DFT results

Crystal	Symmetry	System	Functional	Remark	Result
rhombohedral Ag3CrF6	No. 167	(01-12) surface	the study of adsorption in HSE06 (starting from r2SCAN's structures)	-	CO adsorption energy (HSE06) -0.68 eV
monoclinic Ca4Nb2O9	No. 14	-	r²SCAN	-	energy relative to competing phases 15 meV/atom; E_coh 6.35 eV atom⁻¹
Zr4Tl2C2N	P-3m1	-	r²SCAN	the magnetic order is undecided	maximum atomic magnetic moment μ_max 0.07 μB; magnetization 0.04 T; spin polarization ratio at the Fermi energy (absolute value) 25 %
orthorhombic CsLa3Ir3Si10	No. 38	-	r²SCAN	-	average volume per atom 20 Å³/atom